Simulation summary

With DFT-PBEsol, we obtain for Li4Cl3Br (C2/m, No. 12) a min. Br–1NN distance of 2.637 Å and a longest Br–neighbour distance in the first coordination sphere of 2.648 Å.

With DFT-PBE, we obtain for a two-dimensional structure of Cd2AsBr (uniaxially strained in-plane by +1.6%, normal to a shortest lattice vector) (remark: doubtful: the k-mesh, or the interpolation on it, may be too coarse) a min. Br–1NN distance of 2.880 Å and an in-plane lateral strain of -1.113 %.